formula & case & functional & remark & result \\
\hline
SiF₃N(CH₃)₂(ads) → SiF₂N(CH₃)₂(ads) + F(ads) on Si-terminated Mo₃Si(110) & - & RPBE//rev-vdW-DF2 & the barrier may be too low, as DFT didn't follow the whole path; DFT didn't follow the whole path; the reactant is unbound in this method, so this means little & activation barrier from the adsorbed reactant 0.76 eV \\
TiCl₄(ads) → TiCl₃(ads) + Cl(ads) on Al-terminated Al₃Ti(110) & - & RPBE//rev-vdW-DF2 & - & activation barrier from the adsorbed reactant 0.40 eV; energy of the transition state relative to the gas-phase reactant -0.67 eV \\
dissociation of adsorbed CH₃CH(CH₃)NCHCNC(CH₂)CH₃ into adsorbed CH₃CH(CH₂)NCHCNC(CH₂)CH₃ and an adsorbed H atom on Ni-terminated δ-Ni₂Si(100) (axes b < a < c) & - & rev-vdW-DF2 & this method missed its lab check & activation barrier from the adsorbed reactant 0.84 eV \\
CHOH(a) → HCO(a) + H(a) on the Ru(0001) facet & - & r2SCAN+rVV10//rev-vdW-DF2 & the same calculation in rev-vdW-DF2 missed its lab check & activation barrier from the adsorbed reactant 0.82 eV \\
surface reaction N₂H₄(ads) → 2 NH₂(ads) on Mo(110) with NH preadsorbed at a coverage of 7.1 nm⁻² & 1.12 nm² of surface per periodic cell & r2SCAN+rVV10//rev-vdW-DF2 & the same calculation in rev-vdW-DF2 missed its lab check on clean surfaces' barriers; the layer has a lower arrangement that the search missed; the search may have missed a lower arrangement of the layer & activation barrier from the adsorbed reactant 0.37 eV; reverse activation barrier from the separately adsorbed products 3.50 eV; energy of the transition state less that on the clean surface, both relative to the gas 0.79 eV \\
the reaction SiOC(CH3)(CHC(CH3)(O))* → acac* + Si* on Si-terminated MnP-type RhSi(011) (axes b < a < c) & acac: acetylacetonate & RPBE//rev-vdW-DF2 & - & activation barrier from the adsorbed reactant 0.54 eV \\
the reaction Al(N(CH3)2)2I* → Al(N(CH3)2)I* + N(CH3)2* on Al-terminated Al3Ta(110) & - & r2SCAN+rVV10//rev-vdW-DF2 & the same calculation in rev-vdW-DF2 missed its lab check & activation barrier from the adsorbed reactant 1.04 eV; energy of the transition state relative to the gas-phase reactant -2.37 eV \\
the reaction Ir(acac)(CO)2* → Ir(CO)2* + acac* on Ir(211) & acac: acetylacetonate & rev-vdW-DF2 & this method missed its lab check; the barrier may be too low, as DFT didn't follow the whole path & activation barrier from the adsorbed reactant 0.06 eV; energy of the transition state relative to the gas-phase reactant -4.30 eV \\
CCHCH₂O(a) → CCHCHO(a) + H(a) on the Co(0001) facet & - & rev-vdW-DF2 & this method missed its lab check & activation barrier from the adsorbed reactant 0.74 eV \\
CFO(a) → CF(a) + O(a) on the Cu(111) facet & - & rev-vdW-DF2 & this method missed its lab check & activation barrier from the adsorbed reactant 2.15 eV \\
SiClOCH(CH₃)₂(ads) → CH₃CH(CH₃)O(ads) + SiCl(ads) on C54-phase TiSi₂(111) with Si termination & - & RPBE//rev-vdW-DF2 & - & activation barrier from the adsorbed reactant 1.08 eV \\
*Ta(NH₃)F₂ → *Ta(NH₂)(HF)F on ε-TaN(101̄1) (N-terminated) & - & rev-vdW-DF2 & this method missed its lab check; only an estimate, as no saddle converged; further bonds break past the saddle & activation barrier from the adsorbed reactant 2.18 eV \\
Al(CH₃)Cl* → AlCl* + CH₃* on Al/Sc-terminated Al₃Sc(111) & - & rev-vdW-DF2 & this method missed its lab check & activation barrier from the adsorbed reactant 1.13 eV \\
the reaction Co(iPr-amd)* → Co* + iPr-amd* on Co/Si-terminated CoSi(100) & iPr-amd: N,N'-diisopropylacetamidinate & rev-vdW-DF2 & this method missed its lab check; DFT didn't follow the whole path & activation barrier from the adsorbed reactant 1.38 eV \\
surface dissociation step CO₂* + * → CO* + O* on Al/Ni-terminated NiAl(110) & - & r2SCAN+rVV10//rev-vdW-DF2 & the same calculation in rev-vdW-DF2 missed its lab check & activation barrier from the adsorbed reactant 0.74 eV; energy of the transition state relative to the gas-phase reactant -0.15 eV \\
AlH₂(CH₂CHCH₂)* → AlH₂* + CH₂CHCH₂* on Al/Ir-terminated IrAl(110) & - & rev-vdW-DF2 & this method missed its lab check; a bond is so stretched that an adsorbate may be little more than its pieces; the barrier may be far too high, as the path may not begin at the reactant's lowest pose; an earlier saddle may be higher & activation barrier from the adsorbed reactant 1.33 eV \\
dissociation of adsorbed AlH₂Cl into AlHCl* and H* on Al-terminated θ-CuAl₂(001) & - & RPBE//rev-vdW-DF2 & - & activation barrier from the adsorbed reactant 0.24 eV; energy of the transition state relative to the gas-phase reactant -1.06 eV \\
Ti(C₂H₅)Cl₃* -> Ti(C₂H₄)Cl₃* + H* on γ-TiAl(110) with Al termination & - & optB88-vdW//rev-vdW-DF2 & the same calculation in rev-vdW-DF2 missed its lab check; further bonds break past the saddle & activation barrier from the adsorbed reactant 0.89 eV \\
splitting of SiF₂CH₃* into co-products CH₃* and SiF₂* on the (110) face of tungsten & - & optB88-vdW//rev-vdW-DF2 & the same calculation in rev-vdW-DF2 missed its lab check & activation barrier from the adsorbed reactant 0.73 eV \\
the reaction MoO2Cl2* → MoOCl2* + O* on Si-terminated tetragonal MoSi2(112) precovered with 7.3 O per nm² & 1.24 nm² cell & rev-vdW-DF2 & this method missed its lab check on clean surfaces' barriers; the surface itself rearranges; an adsorbed state may be short-lived; it may split as it lands; the layer has a lower arrangement that the search missed; may include a further rebuilding of the surface; only an estimate, as no saddle converged & activation barrier from the adsorbed reactant 0.23 eV \\
reaction cyclo[CH(SiCl)CHCHCHCH]* → cyclo[CH(Si)CHCHCHCH]* + Cl* on Si-terminated ZrSi2(021) (axes c < a < b) & - & r2SCAN+rVV10//rev-vdW-DF2 & the same calculation in rev-vdW-DF2 missed its lab check & activation barrier from the adsorbed reactant 0.57 eV \\
the reaction CH3NHCH2CH2N(CH3)CH3* → CH3N(CH3)CH2CH2NCH3* + H* on Ni/Si-terminated NiSi(111) & - & r2SCAN+rVV10//rev-vdW-DF2 & the same calculation in rev-vdW-DF2 missed its lab check & activation barrier from the adsorbed reactant 0.78 eV; energy of the transition state relative to the gas-phase reactant -1.36 eV \\
SiH₃F(ads) → SiH₂F(ads) + H(ads) on Si-terminated Mo₅Si₃(110) & - & RPBE//rev-vdW-DF2 & the barrier may be too low, as DFT didn't follow the whole path; it probably has a faster way to split & activation barrier from the adsorbed reactant 0.02 eV; energy of the transition state relative to the gas-phase reactant -0.61 eV \\
reaction CHCHCCCH* → CHCCCH* + CH* on Si-terminated IrSi(011) (axes b < a < c) & - & RPBE//rev-vdW-DF2 & - & activation barrier from the adsorbed reactant 1.87 eV \\